[r2SCAN+rVV10] hydroxylated (101) surface of α-cristobalite SiO2, 4.9 OH nm⁻², all single silanols, reaction O-HfI3* + H2O + H2O → O-HfI2(OH)* + HI + H2O (co-reactant's ligand exchange; following O-H* + HfI4 → O-HfI3* + HI; the grafted Hf is bonded to one O and one OH of the surface), 1.63 nm² cell (remark: the saddle covers only part of the step; the saddle may be that of another motion): lower bound on the imaginary mode frequency at the first-order saddle point = 29 cm^-1
[r2SCAN+rVV10] NH2/NH-terminated β-Si3N4(0001) (6.0 NH2/nm², 6.0 NH/nm²), etch step (*N)2(*NH)Zr(NH2) + HF(g) → (*N)2(*NH)ZrF + NH3(g) (HF replacing NH2; Zr in place of the reacting Si atom; the site also has a dative bond to *NH), 1.50 nm² cell (remark: the saddle covers only a later part of the step; the saddle may be that of another motion; so low a frequency is only rough): lower-bound value of the transition structure's imaginary frequency = 108 cm^-1
[r2SCAN+rVV10] Si(100)-2×1 slab with the dangling bond of every dimer atom saturated by one H, reaction Si-H* + SiHCl3 → Si-Cl* + SiH2Cl2 (ligand's swap with surface hydrogen), 1.18 nm² cell (remark: so low a frequency is only rough): saddle-point imaginary-mode frequency (lower bound) = 176 cm^-1
[r2SCAN+rVV10] (100)-oriented Si0.5Ge0.5 with a 2×1 surface whose dimer atoms each carry one H, etch step (*Ge)(*Si)Si(OH)2 + H2O(g) → (*Si)Si(OH)3 + *GeH (H2O breaking the Si-Ge back bond; once the site has reacted with 1 H2O), at the Si that starts bonded to O at 1.64, O at 1.65, Si at 2.36 and Ge at 2.40 Å, whose 2.40 Å bond breaks, 1.22 nm² cell (remark: one random arrangement of the alloy; so low a frequency is only rough): lower-bound value of the transition structure's imaginary frequency = 63 cm^-1